Calculated properties

orthorhombic In3La2YGa3 in #38
functional: PET-OMAD-S (machine-learned potential)
energy of formation: -0.57 eV per atom

tetragonal K2MnI2Cl4 in #139
functional: r²SCAN
energy of formation: -1.51 eV per atom

monoclinic HgPtCl6 in #12, two-dimensional crystal, 1 layer thick
functional: SCAN+rVV10
energy of formation: -0.62 eV per atom

hexagonal Ba6GaSb2 in #189
functional: PET-MAD-S 1.6 (machine-learned potential)
energy of formation: -0.89 eV per atom